DFT results

## AgAuBr2Cl2 (C2/c)
r2SCAN meta-GGA results
r2SCAN band gap without spin-orbit coupling: 0.77 eV

## Sr2MgBr6 (P2_1/c)
r2SCAN meta-GGA results
r2SCAN band gap without spin-orbit coupling: 5.22 eV

## Ca2Sn (Pnma)
r2SCAN meta-GGA results
r2SCAN band gap without spin-orbit coupling: 0.31 eV
experimental value: band gap 0.9 eV (298 K, from conductivity slope or optical absorption edge, not stated which)

## C8H12N2O6 (P2_1/c)
r2SCAN meta-GGA results
r2SCAN band gap without spin-orbit coupling: 3.82 eV

## SrHPO3·H2O (P2_1/c)
r2SCAN meta-GGA results
r2SCAN band gap without spin-orbit coupling: 6.54 eV

## C10H4F4O2 (P-1)
r2SCAN meta-GGA results
r2SCAN band gap without spin-orbit coupling: 4.04 eV

## Ca2Pt3O8 (R-3m)
r2SCAN meta-GGA results
r2SCAN band gap without spin-orbit coupling: 1.44 eV

## C20H11ClN2O3 (P-1)
r2SCAN meta-GGA results
r2SCAN band gap without spin-orbit coupling: 0.90 eV

## Ba3Bi2TeO9 (P-3c1)
r2SCAN meta-GGA results
r2SCAN band gap without spin-orbit coupling: 2.61 eV

## AgBiS2 (C2/c)
r2SCAN meta-GGA results
r2SCAN band gap without spin-orbit coupling: 1.33 eV
experimental value: AgBiS2 (phase not stated): band gap 0.9 eV (reflectivity)

## Rb2(C6HO4Cl2)2(C6H2O4Cl2)·6H2O (P-1)
r2SCAN meta-GGA results
r2SCAN band gap without spin-orbit coupling: 1.41 eV

## CdSb2F8 (C2/m)
r2SCAN meta-GGA results
r2SCAN band gap without spin-orbit coupling: 4.55 eV

## K2Al2H2O3 (C2/m)
r2SCAN meta-GGA results
r2SCAN band gap without spin-orbit coupling: 5.43 eV

## CsPdH (Cmcm)
r2SCAN meta-GGA results
r2SCAN band gap without spin-orbit coupling: 1.45 eV

## In2PaTaO8 (Cmmm)
r2SCAN meta-GGA results
r2SCAN band gap without spin-orbit coupling: 3.37 eV

## filled skutterudite CeFe4P12
r2SCAN meta-GGA results
r2SCAN band gap without spin-orbit coupling: 0.55 eV
experimental value: band gap 0.1 eV (filled skutterudite, NMR)